| Crystal | System | Functional | Remark | Result |
|---|---|---|---|---|
| bare W(100) | one impact of a neutral 25 eV He atom, incident along the normal, on a line that passes 1.21 Å from W at the top and 1.58 Å from W at the top, slab at 0 K, depths below the host's highest atom, negative above it | r²SCAN molecular dynamics | one trajectory, not a mean | kinetic energy of the slab (at 340.9 fs) 6.19 eV |
| pristine copper (100) surface | one impact of a neutral 50 eV Ar atom, incident along the normal, on a line that passes 0.95 Å from Cu at the top and 1.75 Å from Cu at the top, slab at 0 K, depths below the host's highest atom, negative above it | r²SCAN molecular dynamics | one trajectory, not a mean | kinetic energy of the slab (at 22.8 fs) 7.98 eV; kinetic energy of the slab (at 29.3 fs) 18.23 eV; kinetic energy of the slab (at 103.9 fs) 18.94 eV; kinetic energy of the slab (at 185.5 fs) 11.14 eV; kinetic energy of the slab (at 242.4 fs) 9.08 eV; kinetic energy of the slab (at 327.8 fs) 8.78 eV |